Computed values

DFT-PBEsol predicts that KTaO3 (space group Pm-3m) has a lattice constant a of 3.985 Å, a density of 7.032 g/cm³, a mean distance to the nearest neighbour of 2.158 Å, a shortest distance from O to its first shell of neighbours of 1.993 Å and a longest distance from O to its first shell of neighbours of 1.993 Å. As measured, it has a = 3.99 Å (perovskite, cubic perovskite cell) and a density of 7.022 g/cm³ (cubic perovskite, calculated from crystal structure).

DFT-r2SCAN predicts that rubidium barium antimonide (RbBaSb) (space group P4/nmm, #129) has a lattice constant a of 6.012 Å, a lattice constant c of 8.552 Å, a density of 3.701 g/cm³ and a mean distance to the nearest neighbour of 3.640 Å.

DFT-r2SCAN predicts that Si7C (space group P-4m2) (-2.4% biaxial strain in the (110) plane) has a lattice constant a of 3.638 Å, a lattice constant c of 10.18 Å, a density of 2.575 g/cm³, a mean distance to the nearest neighbour of 2.194 Å, a shortest distance from Si to its first shell of neighbours of 2.053 Å and a longest distance from Si to its first shell of neighbours of 2.285 Å.

DFT-r2SCAN gives AlBAsSb (space group Pmm2) (+3% uniaxial strain along [001]) a lattice constant a of 3.777 Å, a lattice constant b of 3.825 Å, a lattice constant c of 5.835 Å, a density of 4.618 g/cm³, a mean distance to the nearest neighbour of 2.306 Å and a shortest distance from B to its first shell of neighbours of 2.226 Å.